Calculated properties

tetragonal SrPdAuAl2 in No. 129 was studied in r²SCAN, where its ε′(633 nm) equals -14 and its optical dielectric constant (imaginary part, 633 nm) equals 12.
Within r²SCAN, tetragonal Pt5GaSi in No. 123 is found to have a modulus of rigidity (G) of 82.8 GPa, a modulus of elasticity in tension of 222 GPa, a Poisson's ratio ν of 0.34, a mass per unit volume of 16.8 g/cm3, a B of 232 GPa and a universal anisotropy index (5G_V/GR + KV/KR − 6) of 0.44.
monoclinic ScZrRu in No. 12 was studied in r²SCAN, where its magnitude of e²qQ/h at the Zr site equals 25.5 MHz, its position of the highest-frequency peak in the zirconium NQR spectrum equals 7.10 MHz, its electric field gradient Vzz at Ru equals -15.4 ×10²¹ V/m², its Ru quadrupolar asymmetry parameter ηQ equals 0.64, its magnitude of e²qQ/h at the Ru site equals 171 MHz and its position of the highest-frequency peak in the ruthenium NQR spectrum equals 48.1 MHz.
Within r2SCAN + spin-orbit coupling, cubic Ni7Ga in No. 225 is found to have a μ₀M_spin of 0.56 T.
Within r²SCAN, Gd5Rh3 in P63/mcm is found to have a mean Bader basin volume V_Bader of Gd of 20.3 Å³ and a mean Bader basin volume V_Bader of Rh of 29.7 Å³.
orthorhombic FrUSbO6 in No. 74 was studied in r²SCAN, where its CBM effective mass equals 33.00 m₀.
Cs2(AsF6)Cl in R-3m was studied in r²SCAN, where its mean atomic volume equals 22.9 Å^3/atom.
Within r2SCAN+rVV10, monoclinic RbBaTaO4 in No. 11 is found to have a ΔEf of -2.86 eV/atom.
Within HSE, Cs2KRhH6 in Fm-3m is found to have a computed bandgap energy of 4.11 eV.
triclinic Li2MnNpO6 in No. 1 was studied in r2SCAN+U, where its ΔEf equals -2.33 eV/atom.
Mg4Pt2InGe in P-6m2 was studied in r²SCAN, where its mean atomic volume equals 18.7 Å^3/atom.
Within r2SCAN+rVV10, rhombohedral MnCrTe3 in No. 148 is found to have a modulus of rigidity (G) of 23.9 GPa, a modulus of elasticity in tension of 62.9 GPa, a Poisson's ratio ν of 0.32, a mass per unit volume of 6.32 g/cm3, a B of 56.6 GPa and a universal anisotropy index (5G_V/GR + KV/KR − 6) of 0.29.